Computed values

DFT (PBEsol) predicts that tetragonal In₅As₃Sb₂ (space group No. 119) (-2.4% (001) biaxial strain) has a strain component in the direction normal to (001) of 2.660 %. r2SCAN meta-GGA predicts that orthorhombic hafnium tantalum zirconium silicide (HfTa₂ZrSi₄) (space group No. 25) (-2% (001) biaxial strain) (remark: doubtful) has a strain energy Es of 5.606 meV atom⁻¹. PET-OMat-S (machine-learned potential) predicts that tetragonal strontium iron osmium oxide (Sr₂FeOsO₆) (space group No. 139) has a V/N of 12.5 Å3/atom. TPSS gives trigonal Al₃NPSb (space group No. 156) (-1.5% uniaxial deformation along [112̄0]) a V/N of 19.1 Å3/atom. PBE+D3(BJ) predicts that monoclinic GeSi₂N₄ (space group No. 9) (-1% (010) biaxial strain) has a calculated VBM–CBM gap of 3.30 eV. DFT (PBE) gives CoNiO2 (space group C2/m) a maximum local spin moment of 2.306 Bohr magnetons. HSE06 hybrid DFT predicts that InGa3Se4 (space group P3m1) has a calculated lowest direct band-gap energy E_dir of 1.351 eV. PET-MAD-S 1.6 (machine-learned potential) gives Sn2CSi (space group P-4m2) (remark: without LO-TO splitting) a maximum zone-center phonon frequency (no LO-TO splitting) of 526 cm^-1.